Computed values

We ran PBEsol on HSE06 geometries on the N_Ga defect in gallium(III) nitride (charge +1, spin 1/2, about C3v symmetry, nucleus: Ga with 4 N at 1.93 to 1.94 Å, 4.9 Å from the atom with the most spin) and found that its quadrupole coupling eQVzz/h of ⁶⁹Ga is 5.08 MHz and its net spin on the atom (in its Voronoi cell) is 0.002 electrons.